Simulation summary

r2SCAN+rVV10 gives the band of the Si-O stretch of OH bonded to Si (mixed with the bend of OH bonded to Si; motion of the slab's own bonds; the lower in wavenumber of 2 such; 2 modes per cell) at the reacting site before the step O-SiMe3* + SiH2Cl2 → O-SiH2Cl* + SiMe3Cl (earlier: SiMe3(NMe2) binds at O-H and loses NMe2 as HNMe2) on α-cristobalite SiO2(101) with 4.9 single silanols per nm² (1.6 nm² cell) an average bond length for the stretching mode of 1.631 Å, an axial component of the bond's Cartesian interatomic force constant of 26.1 eV/Å² and a relative weight of the specified vibration in the band of 55 %.

r2SCAN+rVV10 gives the band of the Hf-F stretch of F bonded to Hf and Mo (mixed with the skeletal bend at Mo bonded to five F and two O; Hf-O stretch of OH bonded to two Hf; the lower in wavenumber of 2 such; one mode per cell) at the reacting site before the step O-MoF5* + H2O → O-MoF4(OH)* + HF (earlier: MoF6 binds at O-H and loses F as HF) on hydroxyl-terminated monoclinic HfO₂(-111) with 2.3 terminal and 2.3 bridged OH per nm² (computational cell 1.3 nm² in area) (remark: other bonds also changed, which the equation doesn't show) an average bond length for the stretching mode of 2.165 Å and an axial component of the bond's Cartesian interatomic force constant of 4.4 eV/Å².

rev-vdW-DF2 gives the band of the N-H stretch of weakly hydrogen-bonded NH bonded to two Si (3 modes per cell) at the reacting site before the step N-H* + HfI4 → N-HfI3* + HI on β-Si₃N₄(0001) with NH₂ and NH coverages of 6.0 and 6.0 nm⁻² (computational cell 1.5 nm² in area) an average bond length for the stretching mode of 1.032 Å.

r2SCAN+rVV10 predicts that the band of the O-H stretch of OH bonded to Hf (one mode per cell) at the reacting site after the step O-H* + O-Hf(OH)3* → (O)2Hf(OH)2* + H2O (earlier: HfCl4 binds at O-H and loses Cl as HCl, then H2O replaces the grafted group's Cl with OH, releasing HCl (three times)) on surface-hydroxylated α-Al₂O₃(0001) with bridge-bonded OH at an areal density of 15.3 nm⁻² (computational cell 1.4 nm² in area) (remark: the product may have lower forms) has an average bond length for the stretching mode of 0.959 Å and an axial component of the bond's Cartesian interatomic force constant of 51.4 eV/Å².